Calculated properties

1. bare a-Al2O3, reaction [C6H5N]H* + Ru(EtCp)2 → [C6H5N]Ru(EtCp)* + EtCpH (Ru(EtCp)2 = bis(ethylcyclopentadienyl)ruthenium) at a full inhibitor layer of aniline (bound by aniline → C6H6N* + H*; 2.7 per nm²), 1.11 nm² supercell: rev-vdW-DF2//r2SCAN+rVV10 (remark: not checked against measurements; an unconfirmed saddle; one patch of a glass that a learned potential made) transition-state level, with the zero of energy at the separated reactants 2.60 eV, transition-state energy relative to the adsorbed state 3.78 eV
2. amorphous MoO3 slab with a surface OH density of 4.1 per nm², modeling the native oxide on molybdenum, reaction MoCl5 → MoCl4* + Cl* at a full inhibitor layer of butylphosphonic acid (bound by BuPO3H2 + OH* → PC4H10O3* + H2O; 3.4 per nm²), 1.46 nm² supercell: HSE06-D3(BJ)//r2SCAN+rVV10 (remark: not checked against measurements; a lower path may exist; a structure isn't fully relaxed; from a constrained structure, not a true saddle; its electronic state is in doubt; may be too low, as electrons probably enter the slab's coarsely sampled conduction band; one patch of a glass that a learned potential made) transition-state level, with the zero of energy at the separated reactants -0.51 eV, transition-state energy relative to the adsorbed state 0.51 eV, shift of the transition-state energy by the inhibitor, inhibited less uninhibited surface, each at its best site -0.08 eV
3. bare TiN(100), reaction [C6H6N]* + NiCp2 → C5H5* + [C6H6N]Ni(C5H5) (NiCp2 = bis(cyclopentadienyl)nickel) at a full inhibitor layer of aniline (bound by aniline → C6H6N* + ½ H2; 4.5 per nm²), 1.78 nm² cell: rev-vdW-DF2//r2SCAN+rVV10 (remark: not checked against measurements; a structure isn't fully relaxed; from a constrained structure, not a true saddle) transition-state level, with the zero of energy at the separated reactants 4.17 eV
4. model SiOCH: methylated a-SiO2, 2.8 Si-CH3 nm⁻², 1.4 OH nm⁻², reaction O-[C3H9Si]* + SiH(NMe2)3 → O-SiH(NMe2)2* + [C3H9Si]NMe2 (SiH(NMe2)3 = tris(dimethylamino)silane) at a full inhibitor layer of (dimethylamino)trimethylsilane (bound by SiMe3(NMe2) + H* → SiC3H9* + C2H7N; 0.7 per nm²), 1.45 nm² supercell: HSE06-D3(BJ)//r2SCAN+rVV10 (remark: not checked against measurements; from a constrained structure, not a true saddle; one patch of a glass that a learned potential made; the slab may have a lower form) transition-state level, with the zero of energy at the separated reactants 1.19 eV, transition-state energy relative to the adsorbed state 2.03 eV
5. clean Ru(0001), reaction Co(CO)3(NO) → Co(CO)2(NO)* + CO* at a full inhibitor layer of (dimethylamino)trimethylsilane (bound by SiMe3(NMe2) → SiC5H14N* + ½ H2; 1.9 per nm²), less one molecule per cell,, 1.57 nm² supercell: r2SCAN+rVV10 (remark: not checked against measurements; an unconfirmed saddle) transition-state level, with the zero of energy at the separated reactants -4.30 eV, shift of the transition-state energy by the inhibitor, inhibited less uninhibited surface, each at its best site -0.41 eV
6. clean Mo(110), reaction MoCl5 → MoCl4* + Cl* at a full inhibitor layer of FC6H4NH2 (bound by FC6H4NH2 → C6H5NF* + ½ H2; 2.6 per nm²), less one molecule per cell,, 1.54 nm² supercell: optB88-vdW//r2SCAN+rVV10 (remark: not checked against measurements; its electronic state is in doubt) transition-state level, with the zero of energy at the separated reactants -4.37 eV, transition-state energy relative to the adsorbed state 0.25 eV
7. clean Cu(111), reaction Hf(OiPr)4 → Hf(OiPr)3* + OiPr* (Hf(OiPr)4 = tetraisopropoxohafnium) at a full inhibitor layer of acetic acid (bound by AcOH → C2H3O2* + ½ H2; 6.7 per nm²), less one molecule per cell,, 1.48 nm² supercell: optB88-vdW//r2SCAN+rVV10 (remark: not checked against measurements; the inhibitors move aside, over an unknown barrier) transition-state level, with the zero of energy at the separated reactants 0.15 eV, transition-state energy relative to the adsorbed state 1.28 eV, shift of the transition-state energy by the inhibitor, inhibited less uninhibited surface, each at its best site 1.26 eV, ΔE_r for forming the adsorbed products from the non-interacting reactants -0.10 eV
8. bare W(110), reaction SiH3(NiPr2) → SiH2(NiPr2)* + H* (SiH3(NiPr2) = (diisopropylamino)silane) at a full inhibitor layer of aniline (bound by aniline → C6H6N* + ½ H2; 2.7 per nm²), 1.48 nm² cell: r2SCAN+rVV10 (remark: not checked against measurements; a higher saddle may lie on the way; an unconfirmed saddle) transition-state level, with the zero of energy at the separated reactants -1.68 eV, transition-state energy relative to the adsorbed state 0.13 eV
9. wurtzite CoO(0001) with 5.7 bridging OH per nm² (a model of native cobalt oxide), reaction O-H* + HfCl4 → O-HfCl3* + HCl at a full inhibitor layer of (dimethylamino)trimethylsilane (bound by SiMe3(NMe2) + H* → SiC3H9* + C2H7N; 2.8 per nm²), 1.40 nm² supercell: HSE06-D3(BJ)//r2SCAN+rVV10 (remark: not checked against measurements; from a constrained structure, not a true saddle; the inhibitors move aside, over an unknown barrier; the top may be a constrained point on the way into the layer) transition-state level, with the zero of energy at the separated reactants 1.02 eV, shift of the transition-state energy by the inhibitor, inhibited less uninhibited surface, each at its best site 3.73 eV
10. bare tetragonal W2N(001), β-Mo2N-type, reaction MoO2Cl2 → MoO2Cl* + Cl* at a full inhibitor layer of (dimethylamino)trimethylsilane (bound by SiMe3(NMe2) → SiC5H14N* + ½ H2; 2.0 per nm²), less one molecule per cell,, 1.46 nm² supercell: optB88-vdW//r2SCAN+rVV10 (remark: not checked against measurements; its electronic state is in doubt; the slab has a lower form) transition-state level, with the zero of energy at the separated reactants -4.43 eV, transition-state energy relative to the adsorbed state 0.74 eV, shift of the transition-state energy by the inhibitor, inhibited less uninhibited surface, each at its best site 1.16 eV, ΔE_r for forming the adsorbed products from the non-interacting reactants -5.41 eV
11. bare a-HfO2, reaction [C4H9S]* + Ru(tmm)(CO)3 → [C4H9S]Ru(tmm)(CO)2* + CO (Ru(tmm)(CO)3 = tricarbonyl(trimethylenemethane)ruthenium) at a full inhibitor layer of butanethiol (bound by BuSH → C4H9S* + H*; 0.8 per nm²), 1.19 nm² supercell: HSE06-D3(BJ)//r2SCAN+rVV10 (remark: not checked against measurements; an unconfirmed saddle; one patch of a glass that a learned potential made) transition-state level, with the zero of energy at the separated reactants 0.56 eV, transition-state energy relative to the adsorbed state 1.78 eV
12. Cu2O(100) with 5.6 bridging OH per 100 Å² (model for the native oxide on copper), reaction O-H* + HfCl4 → O-HfCl3* + HCl at a full inhibitor layer of 3-hexyne (bound by hexyne + H* → C6H11*; 2.8 per nm²), 1.43 nm² supercell: HSE06-D3(BJ)//r2SCAN+rVV10 (remark: not checked against measurements; a higher saddle may lie on the way; an unconfirmed saddle) transition-state level, with the zero of energy at the separated reactants -0.46 eV, transition-state energy relative to the adsorbed state 0.93 eV, shift of the transition-state energy by the inhibitor, inhibited less uninhibited surface, each at its best site 0.46 eV
13. clean Pt(111), reaction Hf(NMe2)4 → C8H23HfN4* + H* (by C-H scission; Hf(NMe2)4 = tetrakis(dimethylamido)hafnium) at a full inhibitor layer of butylphosphonic acid (bound by BuPO3H2 → PC4H10O3* + ½ H2; 4.8 per nm²), 1.67 nm² supercell: rev-vdW-DF2//r2SCAN+rVV10 (remark: not checked against measurements; from a constrained structure, not a true saddle; its electronic state is in doubt; other bonds change too) transition-state level, with the zero of energy at the separated reactants 5.66 eV, transition-state energy relative to the adsorbed state 6.68 eV, shift of the transition-state energy by the inhibitor, inhibited less uninhibited surface, each at its best site 8.42 eV
14. amorphous Si3N4 with 4.3 NH2 and 4.3 NH per nm², carrying the product of Ru(PhEt)(Et-chd) → Ru(PhEt)* + Et-chd, reaction Ru(PhEt)* + H2 → RuH(PhEt·H)*, 1.16 nm² cell: optB88-vdW//r2SCAN+rVV10 (remark: not checked against measurements; a lower path may exist; a spin crossing wasn't calculated; its edge-sharing tetrahedra may be unusually reactive; its electronic state is in doubt; one patch of a glass that a learned potential made; the precursor's own reaction is doubtful; the reference surface relaxed to a lower form; the slab has a lower form; the surface rearranged as it relaxed) transition-state level, with the zero of energy at the separated reactants 0.39 eV, largest barrier from a minimum on the path itself 1.74 eV
15. monoclinic ZrO2(-111), hydroxylated (4.5 bridging OH per nm²), reaction Ru(acac)2(CO)2 → Ru(acac)2(CO)* + CO (Ru(acac)2(CO)2 = bis(acetylacetonato)dicarbonylruthenium), 1.33 nm² supercell: ωB97M-V//r2SCAN+rVV10 (remark: r2SCAN+rVV10 missed its lab check on barriers) transition-state level, with the zero of energy at the separated reactants 0.25 eV
16. (0001) facet of hexagonal La2O3 bearing 10.0 hydroxyl (OH) groups per square nanometer, reaction O-H* + Ru(EtCp)2 → O-Ru(EtCp)* + EtCpH (Ru(EtCp)2 = bis(ethylcyclopentadienyl)ruthenium) at a full inhibitor layer of aniline (bound by aniline + OH* → C6H6N* + H2O; 3.3 per nm²), less one molecule per cell,, 1.20 nm² supercell: HSE06-D3(BJ)//r2SCAN+rVV10 (remark: not checked against measurements; the slab has a lower form; the surface has many forms, and lower ones may exist) transition-state level, with the zero of energy at the separated reactants 1.98 eV, transition-state energy relative to the adsorbed state 3.04 eV, shift of the transition-state energy by the inhibitor, inhibited less uninhibited surface, each at its best site 0.65 eV